Task: estimate the PET-MAD-S 1.6 (machine-learned potential) result for ZrHf₂CP (R3m, rhombohedral).
Answer: shear modulus (Hill average) 82.58 GPa, Young's modulus (Hill average) 204.8 GPa, elastic constant C11 247.3 GPa, elastic constant C12 67.09 GPa, elastic constant C13 70.88 GPa and elastic constant C33 269.1 GPa